DFT results

We ran r2SCAN+SOC on YScCu (P4/nmm) and found that its electronic density of states near the Fermi level (within about 0.4 eV) is 1.076 states/eV per atom. When the (110) cubic ZnRhIrSi surface (F-43m) (10.4 Å thin film) is calculated with optB86b-vdW, the workfunction is 5.20 eV. We ran HSE06 hybrid DFT on orthorhombic PdMg2O4 (Imma) and found that its computed largest energy gap near the Fermi level is 2.463 eV and its computed energy separation between the highest filled and lowest empty states is 2.463 eV. We ran PET-MAD-S 1.6 (machine-learned potential) on substitutional copper (Cu_Al) in hexagonal close-packed Al (1/36 substitution) and found that its substitution energy E_sub is -0.04 eV. We ran r2SCAN meta-GGA on monoclinic RhSc2GeSi (C2/m) and found that its electronic density of states near the Fermi level (within about 0.4 eV) is 0.527 states/eV per atom. When the (100) monoclinic GaInTe3 surface (C2) (19.1 Å thin film) is calculated with r2SCAN meta-GGA (remark: doubtful: the cell's symmetry or starting geometry may have kept it from a lower structure), the computed direct band gap is 0.873 eV. When hexagonal TaN (P6_3/mmc) is calculated with HSE06 hybrid DFT, the electronic density of states near the Fermi level (within about 0.4 eV) is 0.118 states/eV per atom. When indium incorporated on the tellurium sublattice (In_Te) in α-TeO2 (P4_12_12) (1/8 substitution) is calculated with HSE06 hybrid DFT (remark: doubtful: a missing or small moment may come from starting with too little spin, or none), the computed largest energy gap near the Fermi level is 3.481 eV and the computed energy separation between the highest filled and lowest empty states is 0.000 eV. Experimentally, undoped TeO2 (P41212) has an optical gap of 3.5 eV. We ran r2SCAN meta-GGA on trigonal Ca6SbP5 (P31m) and found that its computed band gap is 0.42 eV. We ran DFT (PBEsol) on the (10-10) trigonal AgScSe2 surface (P-3m1) (10.0 Å thin film) and found that its surface energy γ is 0.60 J/m². When phosphorus incorporated on the selenium sublattice (P_Se) (3-fold site) in monoclinic GeSb2SeTe3 (Pm) (1/4 substitution) is calculated with rev-vdW-DF2, the substitution energy E_sub is 1.07 eV. When tetragonal AgNiCo2 (P4mm) is calculated with DFT (PBEsol), the frequency of the lowest Γ-point optical mode (negative values denote imaginary frequencies) is 109.8 1/cm.